ordered W1.5Mo1.5BP (space group Amm2) by PET-OMAD-S (machine-learned potential) => cell volume per atom 12.6 Å³ per atom
NbYO4 (space group P2/c), (001)-oriented surface, 8.0 Å film by SevenNet-0 (machine-learned potential) => surface energy γ 0.82 J/m²
Rb2MgZnH6 (space group Fm-3m) by DFT-PBEsol => GH 32.40 GPa, Young's modulus (Voigt–Reuss–Hill average) 77.30 GPa, largest normal-mode wavenumber at the simulation cell's Brillouin-zone center 1226 cm-1, ΔE_mix vs. Pm-3m RbMgH3 and Pm-3m RbZnH3 9.280 meV/atom
ordered Mg0.5Zn1.5Cd3In3 (space group P1) by DFT-PBEsol => average bond length from Zn to its 12 closest atoms 3.141 Å